First-principles data

At the r²SCAN level, the (101) surface of BaAgSeF [P4/nmm] (ending in Ba over AgF) shows a surface energy per unit area of 0.60 J/m2. According to r²SCAN, the (0001) surface of SrSn3 [R-3m] (ending in Sr over 3 Sn) has a surface energy per unit area of 0.45 J/m2. According to r²SCAN, the (1 0 0) facet of orthorhombic TiRuO4 [Cmmm] (top layer O, then TiRuO2) has a surface energy per unit area of 1.13 J/m2. According to r²SCAN, the (1 0 0) facet of monoclinic Ag2VO2(PO4) [C2/m] (top layer O, then O) has a surface energy per unit area of 0.42 J/m2. According to r²SCAN, the (1 1 0) facet of tetragonal RuAl2 [I4/mmm] (top layer RuAl2, then RuAl2) has a surface energy per unit area of 1.93 J/m2. At the r²SCAN level, the (10-10) facet of hexagonal ScRuP [P-62m] (top layer Sc, then P) shows a surface energy per unit area of 2.07 J/m2. According to r²SCAN, the (111) surface of CsCl-type CoSi [Pm-3m] (ending in half a plane of Co over Si) has a surface energy per unit area of 1.38 J/m2. At the r²SCAN level, the (10-10) facet of hexagonal Dy3CoAlS7 [P63] (top layer half a layer of Co, then S, S, S, Dy, Dy, S, AlS, Dy, S, S, S, S, Dy, AlS, S, Dy, Dy, S, S, S and 2 Co) shows a surface energy per unit area of 0.65 J/m2. At the r2SCAN+rVV10 level, the (001) surface of CuTe2I [P21/c] (ending in I over 2 Te) shows a surface energy per unit area of 0.18 J/m2. According to r²SCAN, the (10-10) facet of hexagonal La3MnFeS7 [P63] (top layer S, then S and La) has a surface energy per unit area of 0.79 J/m2. According to r2SCAN+rVV10, the (0 1 0) facet of monoclinic Rb4Zr6CCl18 [C2/m] (top layer Cl, then 2 Cl) has a surface energy per unit area of 0.19 J/m2. At the r²SCAN level, the (0001) surface of Li3DySb2 [P-3m1] (ending in half a plane of Li over Li and Sb) shows a surface energy per unit area of 0.50 J/m2. At the r²SCAN level, the (100) surface of CsSO3F [P21/c] (ending in F over O) shows a surface energy per unit area of 0.09 J/m2. At the r²SCAN level, the (1 1 0) facet of tetragonal Ag2CdGeO4 [I-4] (top layer half a layer of AgCd, then O and O) shows a surface energy per unit area of 0.81 J/m2. According to r2SCAN+U, the (11-20) facet of rhombohedral GaCr(BO3)2 [R-3] (top layer O, then 2 O) has a surface energy per unit area of 1.52 J/m2. According to r2SCAN+U, the (1 1 0) facet of K2NiF4-type SrLaCoO4 [I4mm] (top layer half a layer of O, then SrLaCoO2) has a surface energy per unit area of 1.35 J/m2. According to r²SCAN, the (1 0 0) facet of cubic Laves phase SrRh2 (top layer half a layer of Rh, then Sr) has a surface energy per unit area of 1.34 J/m2. At the r2SCAN+U level, the (0 0 1) facet of monazite CePO4 (top layer O, then 2 O) shows a surface energy per unit area of 0.71 J/m2. At the r2SCAN+rVV10 level, the (1 1 1) facet of tetragonal PrTeCl [P4/nmm] (top layer Pr, then Te) shows a surface energy per unit area of 0.61 J/m2. At the r²SCAN level, the (100) surface of TiRu7O16 [Immm] (ending in 4 O over TiRu7O8) shows a surface energy per unit area of 1.11 J/m2. At the r²SCAN level, the (10-11) surface of Sr3GaRhO6 [R-3c] (ending in half a plane of Rh over O) shows a surface energy per unit area of 1.47 J/m2. At the r²SCAN level, the (0 0 1) facet of orthorhombic ZnSb [Pbca] (top layer Zn, then Sb) shows a surface energy per unit area of 0.37 J/m2. At the r²SCAN level, the (110) surface of HgF2 [Fm-3m] (ending in HgF2 over HgF2) shows a surface energy per unit area of 0.52 J/m2. At the r2SCAN+U level, the (1 1 0) facet of CaNiSi2O6 clinopyroxene (top layer O (out of SiO2), then SiO (out of SiO2) and O) shows a surface energy per unit area of 1.09 J/m2.